DFT results

When tetragonal Ga₃Ni₃Ho₁₄ [P4₂/nmc, #137] is calculated with r2SCAN meta-GGA, the signed spin polarisation of the current (majority +, minority −) is 0.00 %.
When cubic AgTi₃N [Pm3̄m, #221] is calculated with r2SCAN meta-GGA, the signed spin polarisation of the current (majority +, minority −) is 0.00 %, the minimum plasma energy ħω_p over all directions is 2.49 eV, the ω_p (maximum over directions) is 2.49 eV, the resistivity × mean free path (ρλ) is 22.4 10⁻¹⁶ Ω m², the resistivity × electron MFP, best axis is 22.4 10⁻¹⁶ Ω m² and the product of bulk resistivity and mean free path along the least favourable axis is 22.4 10⁻¹⁶ Ω m².
When orthorhombic Cu₃SeS₂ [Cmc2₁, #36] is calculated with r2SCAN meta-GGA, the signed spin polarisation of the current (majority +, minority −) is 0.00 %, the minimum plasma energy ħω_p over all directions is 4.36 eV, the ω_p (maximum over directions) is 4.77 eV, the resistivity × mean free path (ρλ) is 10.9 10⁻¹⁶ Ω m², the resistivity × electron MFP, best axis is 9.9 10⁻¹⁶ Ω m² and the product of bulk resistivity and mean free path along the least favourable axis is 11.6 10⁻¹⁶ Ω m².
When cubic Bi₃Tl [Im3̄m, #229] is calculated with r²SCAN+rVV10, the signed spin polarisation of the current (majority +, minority −) is 0.00 %, the rms Fermi velocity is 13.41 10⁵ m/s, the minimum plasma energy ħω_p over all directions is 9.12 eV, the resistivity × mean free path (ρλ) is 8.3 10⁻¹⁶ Ω m², the resistivity × electron MFP, best axis is 8.3 10⁻¹⁶ Ω m² and the product of bulk resistivity and mean free path along the least favourable axis is 8.3 10⁻¹⁶ Ω m².
We ran r²SCAN+rVV10 on Ag3Au2Sb [P-62m] and found that its signed spin polarisation of the current (majority +, minority −) is 0.00 %, its rms Fermi velocity is 9.60 10⁵ m/s, its minimum plasma energy ħω_p over all directions is 6.26 eV, its resistivity × mean free path (ρλ) is 11.9 10⁻¹⁶ Ω m², its resistivity × electron MFP, best axis is 11.4 10⁻¹⁶ Ω m² and its product of bulk resistivity and mean free path along the least favourable axis is 12.1 10⁻¹⁶ Ω m².
We ran r2SCAN meta-GGA on monoclinic In₅S₇ [C2/m, #12] and found that its signed spin polarisation of the current (majority +, minority −) is 0.00 %, its minimum plasma energy ħω_p over all directions is 0.46 eV, its ω_p (maximum over directions) is 3.50 eV, its resistivity × mean free path (ρλ) is 75.0 10⁻¹⁶ Ω m², its resistivity × electron MFP, best axis is 31.1 10⁻¹⁶ Ω m² and its rms Fermi velocity is 6.80 10⁵ m/s.
When tetragonal ordered In₀.₅Ga₀.₅ [P4/mmm, #123] is calculated with r²SCAN+rVV10, the signed spin polarisation of the current (majority +, minority −) is 0.00 %, the rms Fermi velocity is 16.31 10⁵ m/s, the minimum plasma energy ħω_p over all directions is 10.88 eV, the resistivity × mean free path (ρλ) is 6.8 10⁻¹⁶ Ω m², the resistivity × electron MFP, best axis is 6.7 10⁻¹⁶ Ω m² and the product of bulk resistivity and mean free path along the least favourable axis is 7.0 10⁻¹⁶ Ω m².
When monoclinic Sr₃Ge₂N₂ [P2₁/m, #11] is calculated with r²SCAN+rVV10, the signed spin polarisation of the current (majority +, minority −) is 0.00 %, the rms Fermi velocity is 5.46 10⁵ m/s, the minimum plasma energy ħω_p over all directions is 0.51 eV, the resistivity × mean free path (ρλ) is 50.4 10⁻¹⁶ Ω m², the resistivity × electron MFP, best axis is 17.5 10⁻¹⁶ Ω m² and the maximum plasma energy ħω_p is 3.91 eV.